Computed values

Formula  Symmetry  Functional  Remark  Result
ordered In0.25Ga0.75Sb0.5As0.5  R3m  PET-OMat-S (machine-learned potential)  -  elastic stiffness constant C44 24.62 GPa; Poisson's ratio from the Hill-averaged bulk and shear moduli 0.255; empirically estimated Vickers hardness 4.234 GPa; longitudinal acoustic velocity (polycrystalline average) 4.032 km/s; transverse elastic wave velocity in the polycrystal 2.312 km/s; elastic Debye temperature θD 250.7 K
Al4P2AsSb  P3m1  PET-OMat-S (machine-learned potential)  -  elastic stiffness constant C44 31.88 GPa; Poisson's ratio from the Hill-averaged bulk and shear moduli 0.271; empirically estimated Vickers hardness 5.361 GPa; longitudinal acoustic velocity (polycrystalline average) 5.923 km/s; transverse elastic wave velocity in the polycrystal 3.321 km/s; elastic Debye temperature θD 383.4 K
Cd4SSe2Te  I-4  PET-OMat-S (machine-learned potential)  -  elastic stiffness constant C44 21.07 GPa; maximum zone-centre vibrational frequency of the computational cell 236.8 cm⁻¹; Poisson's ratio from the Hill-averaged bulk and shear moduli 0.348; longitudinal acoustic velocity (polycrystalline average) 3.490 km/s; transverse elastic wave velocity in the polycrystal 1.685 km/s; elastic Debye temperature θD 180.6 K
Cd2Se4Sn  I-42m  PET-OMat-S (machine-learned potential)  -  elastic stiffness constant C44 18.56 GPa; Poisson's ratio from the Hill-averaged bulk and shear moduli 0.277; longitudinal acoustic velocity (polycrystalline average) 2.788 km/s; transverse elastic wave velocity in the polycrystal 1.547 km/s; elastic Debye temperature θD 163.0 K
AgCa2Sn  P4/mmm  PET-OMAD-S (machine-learned potential)  -  elastic stiffness constant C44 31.16 GPa; Poisson's ratio from the Hill-averaged bulk and shear moduli 0.281; longitudinal acoustic velocity (polycrystalline average) 3.632 km/s; transverse elastic wave velocity in the polycrystal 2.003 km/s; elastic Debye temperature θD 225.7 K
In2AlAs2Sb  P3m1  DFT (PBEsol)  -  elastic stiffness constant C44 23.58 GPa; Poisson's ratio from the Hill-averaged bulk and shear moduli 0.293; empirically estimated Vickers hardness 3.895 GPa; longitudinal acoustic velocity (polycrystalline average) 4.137 km/s; transverse elastic wave velocity in the polycrystal 2.238 km/s; elastic Debye temperature θD 243.8 K
In2Ga4P3As3  P3m1  DFT (PBEsol)  -  elastic stiffness constant C44 34.35 GPa; Poisson's ratio from the Hill-averaged bulk and shear moduli 0.263; empirically estimated Vickers hardness 5.849 GPa; longitudinal acoustic velocity (polycrystalline average) 4.938 km/s; transverse elastic wave velocity in the polycrystal 2.799 km/s; elastic Debye temperature θD 325.2 K
AsGaNi6  P4/mmm  PET-OMat-S (machine-learned potential)  -  elastic stiffness constant C44 96.85 GPa; Poisson's ratio from the Hill-averaged bulk and shear moduli 0.306; longitudinal acoustic velocity (polycrystalline average) 5.654 km/s; transverse elastic wave velocity in the polycrystal 2.988 km/s; elastic Debye temperature θD 441.6 K
C4HfSi2V  P3m1  SevenNet-0 (machine-learned potential)  -  elastic stiffness constant C44 49.12 GPa; Poisson's ratio from the Hill-averaged bulk and shear moduli 0.363; longitudinal acoustic velocity (polycrystalline average) 7.108 km/s; transverse elastic wave velocity in the polycrystal 3.300 km/s; elastic Debye temperature θD 484.6 K
MoTi2Zr  P4/mmm  EAM (force field)  doubtful: it relaxed to a cell whose proportions differ from the given one's by over 8%  elastic stiffness constant C44 86.57 GPa; Poisson's ratio from the Hill-averaged bulk and shear moduli 0.340
Pt3Ta  Pm-3m  rev-vdW-DF2  -  elastic stiffness constant C44 67.28 GPa; Poisson's ratio from the Hill-averaged bulk and shear moduli 0.381; longitudinal acoustic velocity (polycrystalline average) 4.277 km/s; transverse elastic wave velocity in the polycrystal 1.877 km/s; elastic Debye temperature θD 251.6 K
ordered Cs0.5Na0.5AgSe  P-3m1  DFT (PBEsol)  -  elastic stiffness constant C44 15.14 GPa; Poisson's ratio from the Hill-averaged bulk and shear moduli 0.297; longitudinal acoustic velocity (polycrystalline average) 3.123 km/s; transverse elastic wave velocity in the polycrystal 1.677 km/s; elastic Debye temperature θD 188.4 K
CuScSe2  P-3m1  DFT (PBEsol)  -  elastic stiffness constant C44 30.76 GPa; Poisson's ratio from the Hill-averaged bulk and shear moduli 0.322; longitudinal acoustic velocity (polycrystalline average) 4.755 km/s; transverse elastic wave velocity in the polycrystal 2.437 km/s; elastic Debye temperature θD 307.2 K
AgAl2LiSe4  I-4  PBE0+SOC  -  elastic stiffness constant C44 27.81 GPa; maximum zone-centre vibrational frequency of the computational cell 370.4 cm⁻¹; Poisson's ratio from the Hill-averaged bulk and shear moduli 0.317; longitudinal acoustic velocity (polycrystalline average) 4.192 km/s; transverse elastic wave velocity in the polycrystal 2.172 km/s; elastic Debye temperature θD 251.1 K
Cd2Hg5Te7  R3m  DFT (PBEsol)  -  elastic stiffness constant C44 12.16 GPa; Poisson's ratio from the Hill-averaged bulk and shear moduli 0.349; longitudinal acoustic velocity (polycrystalline average) 2.876 km/s; transverse elastic wave velocity in the polycrystal 1.384 km/s; elastic Debye temperature θD 142.4 K
Cd7S4Te3  R3m  DFT (PBEsol)  -  elastic stiffness constant C44 12.93 GPa; Poisson's ratio from the Hill-averaged bulk and shear moduli 0.361; longitudinal acoustic velocity (polycrystalline average) 3.602 km/s; transverse elastic wave velocity in the polycrystal 1.682 km/s; elastic Debye temperature θD 184.6 K
ordered Hg0.4Zn0.6S0.6Se0.4  R3m  PET-MAD-S 1.6 (machine-learned potential)  -  elastic stiffness constant C44 19.82 GPa; Poisson's ratio from the Hill-averaged bulk and shear moduli 0.339; longitudinal acoustic velocity (polycrystalline average) 3.818 km/s; transverse elastic wave velocity in the polycrystal 1.886 km/s; elastic Debye temperature θD 220.7 K
SbInS3  R3c  DFT (PBEsol)  -  elastic stiffness constant C44 8.60 GPa
Cl6CsHgIn  P312  PET-MAD-S 1.6 (machine-learned potential)  -  elastic stiffness constant C44 7.86 GPa; Poisson's ratio from the Hill-averaged bulk and shear moduli 0.346; longitudinal acoustic velocity (polycrystalline average) 2.701 km/s; transverse elastic wave velocity in the polycrystal 1.310 km/s; elastic Debye temperature θD 134.8 K
BaPbSe2  R-3m  PET-OMat-S (machine-learned potential)  -  elastic stiffness constant C44 32.36 GPa; Poisson's ratio from the Hill-averaged bulk and shear moduli 0.273; longitudinal acoustic velocity (polycrystalline average) 3.351 km/s; transverse elastic wave velocity in the polycrystal 1.872 km/s; elastic Debye temperature θD 192.1 K
Mg3AuZn2  P4/mmm  PET-MAD-S 1.6 (machine-learned potential)  -  elastic stiffness constant C44 54.58 GPa; Poisson's ratio from the Hill-averaged bulk and shear moduli 0.298
Rh4RuTi5  P4/mmm  SevenNet-0 (machine-learned potential)  doubtful: it relaxed to a cell whose proportions differ from the given one's by over 8%  elastic stiffness constant C44 36.88 GPa; Poisson's ratio from the Hill-averaged bulk and shear moduli 0.448; longitudinal acoustic velocity (polycrystalline average) 5.008 km/s; transverse elastic wave velocity in the polycrystal 1.543 km/s; elastic Debye temperature θD 212.2 K
N2PSnZr4  P-6m2  MACE-MPA-0 (machine-learned potential)  -  elastic stiffness constant C44 102.9 GPa; Poisson's ratio from the Hill-averaged bulk and shear moduli 0.281; longitudinal acoustic velocity (polycrystalline average) 6.398 km/s; transverse elastic wave velocity in the polycrystal 3.529 km/s; elastic Debye temperature θD 461.7 K
Ti2Cu3Ga  R-3m  PET-OMat-S (machine-learned potential)  -  elastic stiffness constant C44 53.00 GPa; Poisson's ratio from the Hill-averaged bulk and shear moduli 0.292; longitudinal acoustic velocity (polycrystalline average) 5.285 km/s; transverse elastic wave velocity in the polycrystal 2.862 km/s; elastic Debye temperature θD 393.3 K
Ga2Al3P3N2  R3m  SevenNet-l3i5 (machine-learned potential)  -  elastic stiffness constant C44 41.48 GPa; Poisson's ratio from the Hill-averaged bulk and shear moduli 0.308; empirically estimated Vickers hardness 6.111 GPa; longitudinal acoustic velocity (polycrystalline average) 6.533 km/s; transverse elastic wave velocity in the polycrystal 3.444 km/s; elastic Debye temperature θD 449.3 K
SrPt2Cd3  P6/mmm  SevenNet-l3i5 (machine-learned potential)  -  elastic stiffness constant C44 32.10 GPa; Poisson's ratio from the Hill-averaged bulk and shear moduli 0.353; longitudinal acoustic velocity (polycrystalline average) 3.439 km/s; transverse elastic wave velocity in the polycrystal 1.637 km/s; elastic Debye temperature θD 192.9 K
ordered Mg0.75Cd0.25B2  P6/mmm  MACE-MPA-0 (machine-learned potential)  -  elastic stiffness constant C44 45.52 GPa; maximum zone-centre vibrational frequency of the computational cell 698.5 cm⁻¹; Poisson's ratio from the Hill-averaged bulk and shear moduli 0.276; longitudinal acoustic velocity (polycrystalline average) 8.632 km/s; transverse elastic wave velocity in the polycrystal 4.799 km/s; elastic Debye temperature θD 743.7 K
CrGeSr  P4/nmm  SevenNet-0 (machine-learned potential)  not the ground state  elastic stiffness constant C44 16.44 GPa; Poisson's ratio from the Hill-averaged bulk and shear moduli 0.195; longitudinal acoustic velocity (polycrystalline average) 2.643 km/s; transverse elastic wave velocity in the polycrystal 1.627 km/s; elastic Debye temperature θD 180.4 K
LaTiPt2Al  I-4m2  MACE-MPA-0 (machine-learned potential)  -  elastic stiffness constant C44 26.47 GPa; Poisson's ratio from the Hill-averaged bulk and shear moduli 0.394; longitudinal acoustic velocity (polycrystalline average) 3.773 km/s; transverse elastic wave velocity in the polycrystal 1.576 km/s; elastic Debye temperature θD 194.7 K
Ag4BiSn  P4/mmm  PET-OMat-S (machine-learned potential)  -  elastic stiffness constant C44 19.49 GPa; Poisson's ratio from the Hill-averaged bulk and shear moduli 0.426
BaK2O8W2  R-3m  DFT (PBEsol)  -  elastic stiffness constant C44 10.64 GPa; maximum zone-centre vibrational frequency of the computational cell 934.9 cm⁻¹; Poisson's ratio from the Hill-averaged bulk and shear moduli 0.339; longitudinal acoustic velocity (polycrystalline average) 3.239 km/s; transverse elastic wave velocity in the polycrystal 1.599 km/s; elastic Debye temperature θD 207.3 K
CPbSi6  P3m1  PET-OMat-S (machine-learned potential)  -  elastic stiffness constant C44 2.96 GPa; Poisson's ratio from the Hill-averaged bulk and shear moduli 0.385